formula & symmetry & theory & result \\
\hline
Y3Mg2In & P4/mmm & PET-OMAD-S (machine-learned potential) & modulus of rigidity (Hill average) 20.51 GPa; modulus of elasticity (Hill average) 53.59 GPa; second-order elastic constant C$_{11}$ 54.67 GPa; second-order elastic constant C$_{12}$ 43.16 GPa; second-order elastic constant C$_{13}$ 41.28 GPa; second-order elastic constant C$_{33}$ 54.90 GPa \\
Mn$_2$W & Fd$\bar{3}$m & SevenNet-l3i5 (machine-learned potential) & modulus of rigidity (Hill average) 89.47 GPa; modulus of elasticity (Hill average) 236.8 GPa; second-order elastic constant C$_{11}$ 321.8 GPa; second-order elastic constant C$_{12}$ 174.6 GPa; second-order elastic constant C$_{44}$ 101.9 GPa; Poisson's ratio from the Hill-averaged bulk and shear moduli 0.324 \\
GaCoS & Pmn2$_1$ & HSE & modulus of rigidity (Hill average) 74.20 GPa; modulus of elasticity (Hill average) 182.9 GPa; Poisson's ratio from the Hill-averaged bulk and shear moduli 0.233; polycrystalline longitudinal sound velocity 5.819 km/s; transverse acoustic velocity v$_T$ in polycrystalline form 3.434 km/s; Θ$_D$ (elastic) 468.5 K \\
AlIn$_4$N$_5$ & R3m & GGA-PBEsol & modulus of rigidity (Hill average) 57.76 GPa; modulus of elasticity (Hill average) 152.9 GPa; second-order elastic constant C$_{11}$ 235.2 GPa; second-order elastic constant C$_{12}$ 101.7 GPa; second-order elastic constant C$_{13}$ 87.26 GPa; second-order elastic constant C$_{33}$ 281.8 GPa \\